First-principles data

GGA-PBEsol gives ordered AlSb0.25As0.5P0.25 (space group P-42m) a directional harmonic mean hole mass ⟨1/mh*⟩⁻¹ of 0.223 m0, a Hill shear modulus of 37.50 GPa, a VRH Young's modulus of 95.38 GPa, a largest normal-mode wavenumber at the simulation cell's Brillouin-zone center of 388.1 cm-1 and a formation energy referenced to the P-43m phases of Al4As3P and Al4Sb3P of 20.44 meV per atom. optB88-vdW gives a sheet of ZrAsBr (space group P3m1) (2 layers) (remark: doubtful) a directional harmonic mean hole mass ⟨1/mh*⟩⁻¹ of 0.968 m0.